Calculated properties

According to DD-PBE0 on HSE06 geometries, a silicon–strontium defect pair (SiZr–SrZr) in m-zirconia (charge -1, spin 1/2, about C1 symmetry, nucleus: Sr with 8 O at 2.27 to 3.05 Å, part of the defect, 4.59 Å from the atom with the most spin) (remark: this charge is never the stable one) has a nuclear quadrupole coupling constant of ⁸⁷Sr of 91.9 MHz and a spin density integrated over the atom's Voronoi cell of 0.006 electrons.
According to DFT-HSE06, a calcium–gallium defect pair (CaAl–GaAl) in AlN (aluminum nitride) (charge 0, spin 1/2, about C1 symmetry, nucleus: Ga with 4 N at 1.91 to 1.95 Å, part of the defect, 1.95 Å from the atom with the most spin) (remark: the isotropic part lacks core polarization) has a ⁶⁹Ga principal hyperfine coupling constant (smallest in magnitude) of -93.4 MHz, a gallium-69 hyperfine parameter along the principal axis of second-strongest coupling of -97.3 MHz and a principal value of A(⁶⁹Ga) with the greatest magnitude of -98.5 MHz.
At the ωB97M-V/SMD//B3LYP-D4 level, the third transition state in the aqueous cleavage of the Si-Sb bond of SiH2(OH)-SbH2 (a cluster model of antimony-doped silicon) by HF2⁻ with NH4⁺ (3 further explicit waters, etchant at 1 mol/L, its parts already together, associative path; at this point: H transfer) shows a charge of the central Si in Knizia's intrinsic atomic orbital scheme of 1.45 e and a net atomic charge of the leaving Sb from IAO population analysis of -0.18 e.
At the DFT-r2SCAN level, a Si vacancy near the interface of Si2N2O on Si(001) (0.9 Å into the Si from interface 1, at a site bonded to 2 N + 2 Si, Fermi level at the VBM of Si, against Si) (remark: one site in one model; a nearby site is lower; a lower state of another sort isn't counted; includes a wider rearrangement of the stack; its rebonding leaves an atom further out short of a bond; not checked against measurements) shows a formation energy of the +2 charge state of 4.04 eV and a formation energy of the -2 charge state of 5.67 eV.
According to DFT-HSE06, a substitutional gallium impurity (GaC) in diamond (carbon) (charge +1, spin 1, about C3v symmetry, nucleus: C with 4 C at 1.53 to 1.54 Å, 3.73 Å from the atom with the most spin, mean of 6 alike) (remark: probably depends on the cell's size) has an A_iso(¹³C) of 1.24 MHz, a ¹³C anisotropic hyperfine parameter b (A∥ = a + 2b) of 0.95 MHz, a spin density integrated over the atom's Voronoi cell of 0.011 electrons, a PAW-sphere s spin population of the atom of 0.001 electrons and a l = 1 component of the spin population in the atom's PAW sphere of 0.008 electrons.
According to LAK on r2SCAN geometries, an O atom (bonded to 3 Ga; 3.26 Å from the defect) at interstitial H (charge -1; as H on metal; nearest metals Zn at 1.6 Å, Ga at 1.9 Å, Ga at 3.0 Å, Ga at 3.1 Å and Ga at 3.2 Å) in amorphous In-Ga-Zn oxide (In:Ga:Zn = 1:2:1) (remark: such values missed their lab check; a learned potential made the glass; usually not the lowest form at this charge) has a ¹⁷O QCC (C_Q) of 4.68 MHz.
At the DFT-r2SCAN level, an O atom (bonded to 1 In and 3 Zn; 3.81 Å from the defect) at interstitial H (charge -1; as H on metal; nearest metals Zn at 1.9 Å, In at 1.9 Å, Zn at 2.2 Å, Zn at 2.5 Å and Zn at 3.2 Å) in amorphous phase of In-Ga-Zn-O with 1:1:4 cation stoichiometry (remark: such values missed their lab check; a learned potential made the glass; usually not the lowest form at this charge; includes a lasting rearrangement of the glass) shows a ¹⁷O QCC (C_Q) of -2.38 MHz and a quadrupolar asymmetry parameter ηQ of 0.27.
At the DFT-PBEsol level, polar o-Hf₀.₅Zr₀.₅O₂ with 6.25% of the cations replaced by Ca and 3.12% of the O sites left vacant as compensation ((001) film at +2% biaxial strain, one quasi-random Hf15Zr15Ca2O62 cell, uniform polarization reversal with the polar and spacer layers swapping roles) (remark: not checked against measurements) shows a polarization switching barrier of 31.7 meV per formula unit, a ΔE between final and initial polarization states, E_final − E_initial, with dopants kept on their original sites of 30.0 meV per formula unit and a Ps = ΔP/2 along the c axis of 38.8 μC/cm2.
According to DFT-r2SCAN, antimony incorporated on the niobium sublattice (SbNb) in NbC (niobium carbide) (Fm3̄m) (rich limits set by the pure elements or spontaneous vacancies, ignoring other compounds) (remark: not checked against measurements) has a dissolution energy of Sb from bulk Sb (Nb-rich) of 4.78 eV and a dissolution energy of Sb from bulk Sb (C-rich) of 4.72 eV.
According to DFT-PBEsol, the band of the antisymmetric deformation of CH3 bonded to N (the lower in wavenumber of 2 such; one mode per cell) at the reacting site before the step NMe2* + H* → HNMe2 (earlier: HNMe2 dissociates at a bond to H) on bare Ir(111) (1.0 nm² cell) (remark: such values missed their lab check in r2SCAN+rVV10) has a band position (harmonic approximation) of 1299 cm⁻¹.
At the optB88-vdW//rev-vdW-DF2 level, Mo((CH₃)₃CN)2Cl₂* → Mo((CH₃)₃CN)2Cl* + Cl* on Mo(110) with 11.4 Si nm⁻² preadsorbed (1.75 nm² cell) (remark: the same calculation in rev-vdW-DF2 missed its lab check on clean surfaces' barriers; the surface itself rearranges; the clean surface's value is doubtful) shows a change in transition-state energy from the clean surface, with both energies relative to the gas of 3.04 eV.
At the PBEsol on HSE06 geometries level, copper incorporated on the yttrium sublattice (CuY) in C-type yttrium oxide (charge +2, spin 1, on the Y site with 6 O at a mean 2.28 Å, about C1 symmetry, nucleus: O with 3 Y at 2.30 to 2.36 Å, with the most spin, mean of 2 alike) (remark: a lower, rearranged state exists) shows an isotropic part of the ¹⁷O hyperfine tensor of -11.3 MHz, an anisotropic ¹⁷O hyperfine coupling constant b (A∥ = a + 2b) of -42.0 MHz, an electric quadrupole interaction constant eQV_zz/h of O-17 of -10.1 MHz and a spin density integrated over the atom's Voronoi cell of 0.621 electrons.